Simulation summary

cubic KRbU2O6 in Fm-3m, no. 225 | r2SCAN | Voigt–Reuss–Hill shear modulus 74.09 GPa | modulus of elasticity (Hill average) 190.0 GPa | Γ-point frequency of the computational cell's topmost phonon branch 804.6 cm⁻¹ | largest atomic spin magnetic moment 1.083 μ_B | enthalpy of mixing ΔH_mix from the Pm-3m end members RbUO3 and KUO3 0.691 meV atom⁻¹ | Poisson's ratio (Hill) 0.282
orthorhombic Al5N2PSb2 in Imm2, no. 44 | SevenNet-l3i5 (machine-learned potential) | Voigt–Reuss–Hill shear modulus 18.96 GPa | modulus of elasticity (Hill average) 51.43 GPa | Γ-point frequency of the computational cell's topmost phonon branch 528.7 cm⁻¹ | Poisson's ratio (Hill) 0.356 | vL (polycrystal) 4.507 km s⁻¹ | isotropic aggregate VS 2.130 km s⁻¹
ZrNiGe in P63mc | PET-OMat-S (machine-learned potential) | Voigt–Reuss–Hill shear modulus 81.60 GPa | modulus of elasticity (Hill average) 204.9 GPa | elastic modulus C11 253.2 GPa | elastic modulus C12 103.0 GPa | elastic modulus C13 87.78 GPa | elastic modulus C33 203.4 GPa
tetragonal Mn3Co7 in P4/mmm, no. 123 | MEAM (force field) (remark: not the ground state) | Voigt–Reuss–Hill shear modulus 68.85 GPa | modulus of elasticity (Hill average) 183.6 GPa | elastic modulus C11 295.7 GPa | elastic modulus C12 109.7 GPa | elastic modulus C13 150.8 GPa | elastic modulus C33 237.4 GPa
monoclinic NbPtAg4 in P2/m, no. 10 | PET-MAD-S 1.6 (machine-learned potential) | Voigt–Reuss–Hill shear modulus 23.11 GPa | modulus of elasticity (Hill average) 65.43 GPa | Poisson's ratio (Hill) 0.416 | vL (polycrystal) 3.708 km s⁻¹ | isotropic aggregate VS 1.408 km s⁻¹ | Debye temperature from elastic constants 184.7 K
trigonal CsRbMgCrH6 in P3m1, no. 156 | PBEsol | Voigt–Reuss–Hill shear modulus 11.55 GPa | modulus of elasticity (Hill average) 28.96 GPa | Γ-point frequency of the computational cell's topmost phonon branch 1430 cm⁻¹ | enthalpy of mixing ΔH_mix from the P-3m1 end members Cs2MgCrH6 and Rb2MgCrH6 1.560 meV atom⁻¹ | Poisson's ratio (Hill) 0.254 | vL (polycrystal) 3.385 km s⁻¹
orthorhombic Zr2NiPt in Pmc21, no. 26 | MACE-MPA-0 (machine-learned potential) | Voigt–Reuss–Hill shear modulus 39.90 GPa | modulus of elasticity (Hill average) 109.1 GPa | Γ-point frequency of the computational cell's topmost phonon branch 180.2 cm⁻¹ | Poisson's ratio (Hill) 0.367 | vL (polycrystal) 4.377 km s⁻¹ | isotropic aggregate VS 2.004 km s⁻¹
hexagonal Zr3Ir2PdAl3 in P-62m, no. 189 | MACE-MPA-0 (machine-learned potential) | Voigt–Reuss–Hill shear modulus 47.85 GPa | modulus of elasticity (Hill average) 130.6 GPa | elastic modulus C11 235.6 GPa | elastic modulus C12 114.0 GPa | elastic modulus C13 151.5 GPa | elastic modulus C33 160.6 GPa
tetragonal Ta8Pt in I4/mmm, no. 139 | EAM (force field) | Voigt–Reuss–Hill shear modulus 63.58 GPa | modulus of elasticity (Hill average) 171.7 GPa | elastic modulus C11 249.4 GPa | elastic modulus C12 163.2 GPa | elastic modulus C13 161.1 GPa | elastic modulus C33 249.0 GPa
orthorhombic Mo2Pd10Cu3Ag in Amm2, no. 38 | EAM (force field) | Voigt–Reuss–Hill shear modulus 35.91 GPa | modulus of elasticity (Hill average) 100.1 GPa | Γ-point frequency of the computational cell's topmost phonon branch 216.3 cm⁻¹ | enthalpy of mixing ΔH_mix from the I4/mmm end members MoPd5Ag2 and MoPd5Cu2 5.873 meV atom⁻¹ | Poisson's ratio (Hill) 0.393 | vL (polycrystal) 4.337 km s⁻¹
monoclinic Ca2Nb2O7 in C2/m, no. 12 | MACE-MPA-0 (machine-learned potential) | Voigt–Reuss–Hill shear modulus 24.39 GPa | modulus of elasticity (Hill average) 66.08 GPa | Poisson's ratio (Hill) 0.355 | vL (polycrystal) 5.626 km s⁻¹ | isotropic aggregate VS 2.669 km s⁻¹ | Debye temperature from elastic constants 350.0 K
monoclinic Ga2Al2PSbAs2 in Pm, no. 6 | GFN1-xTB (tight binding) | Voigt–Reuss–Hill shear modulus 28.25 GPa | modulus of elasticity (Hill average) 73.92 GPa | Γ-point frequency of the computational cell's topmost phonon branch 392.6 cm⁻¹ | Poisson's ratio (Hill) 0.308 | empirical-model Hv 4.266 GPa | vL (polycrystal) 4.821 km s⁻¹
Sr3CaS4 in Cmmm | WC | Voigt–Reuss–Hill shear modulus 36.19 GPa | modulus of elasticity (Hill average) 89.23 GPa | Poisson's ratio (Hill) 0.233 | vL (polycrystal) 5.470 km s⁻¹ | isotropic aggregate VS 3.228 km s⁻¹ | Debye temperature from elastic constants 360.5 K
monoclinic Ag4Zn in C2/m, no. 12 | MACE-MPA-0 (machine-learned potential) | Voigt–Reuss–Hill shear modulus 19.82 GPa | modulus of elasticity (Hill average) 54.90 GPa | Poisson's ratio (Hill) 0.385 | vL (polycrystal) 3.338 km s⁻¹ | isotropic aggregate VS 1.444 km s⁻¹ | Debye temperature from elastic constants 187.6 K
monoclinic SrCuInSe3 in P21/m, no. 11 | PBEsol | Voigt–Reuss–Hill shear modulus 25.36 GPa | modulus of elasticity (Hill average) 64.61 GPa | Poisson's ratio (Hill) 0.274 | vL (polycrystal) 3.743 km s⁻¹ | isotropic aggregate VS 2.088 km s⁻¹
monoclinic Ag2SeS3Ta2O14 in Pm, no. 6 | MACE-MPA-0+D3(BJ) (machine-learned potential) | Voigt–Reuss–Hill shear modulus 24.49 GPa | modulus of elasticity (Hill average) 59.13 GPa | Γ-point frequency of the computational cell's topmost phonon branch 934.5 cm⁻¹ | enthalpy of mixing ΔH_mix from the Cmcm end members AgSe2TaO7 and AgS2TaO7 0.703 meV atom⁻¹ | Poisson's ratio (Hill) 0.207
InGaSSe2 in R3m | vdW-DF2 | Voigt–Reuss–Hill shear modulus 12.87 GPa | modulus of elasticity (Hill average) 33.36 GPa | elastic modulus C11 71.58 GPa | elastic modulus C12 24.78 GPa | elastic modulus C13 9.92 GPa | elastic modulus C33 34.51 GPa
rhombohedral YHfN2 in R-3m, no. 166 | SevenNet-0 (machine-learned potential) | Voigt–Reuss–Hill shear modulus 95.67 GPa | modulus of elasticity (Hill average) 242.3 GPa | elastic modulus C11 309.7 GPa | elastic modulus C12 118.8 GPa | elastic modulus C13 107.0 GPa | elastic modulus C33 273.3 GPa
orthorhombic Sr2BaCa3N2Sb2 in Fmmm, no. 69 | vdW-DF2 | Voigt–Reuss–Hill shear modulus 36.62 GPa | modulus of elasticity (Hill average) 87.08 GPa | enthalpy of mixing ΔH_mix from the P4/mmm end members SrCa2NSb and SrBa2NSb 26.38 meV atom⁻¹ | Poisson's ratio (Hill) 0.189 | vL (polycrystal) 4.778 km s⁻¹ | isotropic aggregate VS 2.959 km s⁻¹
tetragonal Cs2SnBr4I2 in I4/mmm, no. 139 | PET-OMAD-S (machine-learned potential) | Voigt–Reuss–Hill shear modulus 6.06 GPa | modulus of elasticity (Hill average) 15.31 GPa | elastic modulus C11 18.72 GPa | elastic modulus C12 4.73 GPa | elastic modulus C13 8.55 GPa | elastic modulus C33 15.49 GPa
Mn8Co4Si3Ge in P-43m | PET-OMat-S (machine-learned potential) | Voigt–Reuss–Hill shear modulus 108.0 GPa | modulus of elasticity (Hill average) 274.5 GPa | Γ-point frequency of the computational cell's topmost phonon branch 346.1 cm⁻¹ | enthalpy of mixing ΔH_mix from the F-43m end members Mn2CoGe and Mn2CoSi 3.353 meV atom⁻¹ | Poisson's ratio (Hill) 0.271 | vL (polycrystal) 6.715 km s⁻¹
Mg4Se3S in R3m | PBEsol | Voigt–Reuss–Hill shear modulus 7.65 GPa | modulus of elasticity (Hill average) 21.44 GPa | enthalpy of mixing ΔH_mix from the I-43m end members MgSe and MgS 1.655 meV atom⁻¹ | Poisson's ratio (Hill) 0.402 | vL (polycrystal) 4.413 km s⁻¹ | isotropic aggregate VS 1.787 km s⁻¹
triclinic Cs4Te3Se3 in P1, no. 1 | PET-OMAD-S+D3(BJ) (machine-learned potential) | Voigt–Reuss–Hill shear modulus 12.07 GPa | modulus of elasticity (Hill average) 30.51 GPa | Γ-point frequency of the computational cell's topmost phonon branch 195.3 cm⁻¹ | enthalpy of mixing ΔH_mix from the Cmc21 end members Cs2Te3 and Cs2Se3 -39.42 meV atom⁻¹ | Poisson's ratio (Hill) 0.264 | vL (polycrystal) 2.625 km s⁻¹
CsKS2 in Imm2 | MACE-MPA-0 (machine-learned potential) (remark: doubtful: it relaxed to a cell whose proportions differ from the given one's by over 8%) | Voigt–Reuss–Hill shear modulus 5.25 GPa | modulus of elasticity (Hill average) 14.09 GPa | Poisson's ratio (Hill) 0.342 | vL (polycrystal) 2.962 km s⁻¹ | isotropic aggregate VS 1.452 km s⁻¹ | Debye temperature from elastic constants 142.7 K